Formula & Symmetry & System & Theory & Remark & Result \\
\hline
cubic ZrOS (zirconium oxide sulfide) & P213 & O_i defect & r2SCAN with HSE06 band edges & - & number of unpaired electrons (q = +2) 0.00; number of unpaired electrons (q = +1) 1; number of unpaired electrons (q = 0) 0.00; number of unpaired electrons (q = -2) 0.00 \\
tetragonal K5AgO2S & P4/mmm & N_O defect & r2SCAN+rVV10 with HSE06 band edges & - & number of unpaired electrons (q = +1) 2; number of unpaired electrons (q = 0) 1; number of unpaired electrons (q = -1) 0.00 \\
Al2BiSb & I-42d & interstitial Bi & r2SCAN+rVV10 with HSE06 band edges & further charges may be stable & number of unpaired electrons (q = +3) 0.00; number of unpaired electrons (q = +2) 1; number of unpaired electrons (q = +1) 0.00; number of unpaired electrons (q = 0) 1; number of unpaired electrons (q = -1) 0.00 \\
orthorhombic BaLaAuSeS2 & Cmcm & Mg_La defect & r2SCAN+rVV10 with HSE06 band edges & - & number of unpaired electrons (q = +1) 0.00; number of unpaired electrons (q = 0) 1; number of unpaired electrons (q = -1) 0.00 \\
orthorhombic Ba2Nb2O7 & Cmc21 & V_Ba defect, Wyckoff position 4a (0, 0.05, 0) & r2SCAN with HSE06 band edges & - & number of unpaired electrons (q = +2) 0.00; number of unpaired electrons (q = +1) 1; number of unpaired electrons (q = 0) 0.00; number of unpaired electrons (q = -2) 0.00 \\
zinc-blende GaN & F-43m & Si on N's site & r2SCAN with HSE06 band edges & - & number of unpaired electrons (q = +3) 0.00; number of unpaired electrons (q = +1) 2 \\
tetragonal ZnAl2Se4 (zinc aluminum selenide) & I-4 & Se_Zn defect & r2SCAN with HSE06 band edges & further charges may be stable & number of unpaired electrons (q = +2) 0.00; number of unpaired electrons (q = +1) 1; number of unpaired electrons (q = 0) 0.00; number of unpaired electrons (q = -2) 0.00 \\
Cu2CdGeTeS3 & Cm & Ge vacancy & r2SCAN with HSE06 band edges & - & number of unpaired electrons (q = +2) 0.00; number of unpaired electrons (q = +1) 1; number of unpaired electrons (q = 0) 0.00; number of unpaired electrons (q = -2) 0.00 \\
tetragonal Mg2SnSiAs4 & I-4 & P_Si defect & r2SCAN+rVV10 with HSE06 band edges & - & number of unpaired electrons (q = +1) 0.00; number of unpaired electrons (q = 0) 1; number of unpaired electrons (q = -1) 0.00 \\
tetragonal CaWO4 (calcium tungsten oxide) & I41/a & Li_Ca defect & r2SCAN with HSE06 band edges & further charges may be stable & number of unpaired electrons (q = 0) 1; number of unpaired electrons (q = -1) 0.00 \\
rhombohedral Ba3Al(BO3)3 & R-3 & B_Al defect, Wyckoff position 3a (0, 0, 0) & r2SCAN with HSE06 band edges & further charges may be stable & number of unpaired electrons (q = 0) 0.00; number of unpaired electrons (q = -1) 1; number of unpaired electrons (q = -2) 0.00; number of unpaired electrons (q = -3) 1 \\
Sc3InS6 & R3 & S on In's site & r2SCAN with HSE06 band edges & - & number of unpaired electrons (q = +1) 0.00; number of unpaired electrons (q = 0) 1; number of unpaired electrons (q = -1) 0.00 \\
rhombohedral ZnSnF6 (zinc hexafluorostannate) & R-3 & V_Zn defect & r2SCAN with HSE06 band edges & - & number of unpaired electrons (q = 0) 0.00; number of unpaired electrons (q = -1) 1; number of unpaired electrons (q = -2) 0.00 \\
orthorhombic Ca3MgO4 & Cmmm & La_Ca defect, Wyckoff position 2a (0, 0, 0) & r2SCAN with HSE06 band edges & further charges may be stable & number of unpaired electrons (q = +1) 0.00; number of unpaired electrons (q = 0) 1 \\
tetragonal ordered Mg0.2Cd0.8Se & I-4 & V_Mg defect & r2SCAN+rVV10 with HSE06 band edges & further charges may be stable & number of unpaired electrons (q = +2) 0.00; number of unpaired electrons (q = -1) 1; number of unpaired electrons (q = -2) 0.00 \\
orthorhombic Si2Se & Cmcm & Cl_Se defect & r2SCAN+rVV10 with HSE06 band edges & - & number of unpaired electrons (q = +1) 0.00; number of unpaired electrons (q = 0) 1 \\